Calculated properties

Crystal  System  Functional  Remark  ΔΔE_TS (covered − clean, each vs. gas phase) [eV]
reaction MoCp2Cl2* → Mo(cyclo[CCHCHCHCH])CpCl2* + H* on Mo(110) precovered with 9.1 NH per nm²  cell cross-section 1.75 nm^2  optB88-vdW//rev-vdW-DF2  the same calculation in rev-vdW-DF2 missed its lab check on clean surfaces' barriers; the layer has a lower arrangement that the search missed; the layer rearranges into a higher form than its reference, and a lower one may exist; the barrier may be too low, as DFT didn't follow the whole path; it binds differently on the clean surface  1.33
reaction Ru(CH2CHCHCH2)(PhEt)* → Ru(CH2CHCHCH2)* + PhEt* on Ru(0001) precovered with 10.1 H per nm²  1.59 nm² cell, PhEt: ethylbenzene  rev-vdW-DF2  this method missed its lab check on clean surfaces' barriers; the search may have missed a lower arrangement of the layer; the clean surface was searched harder than the layer  0.61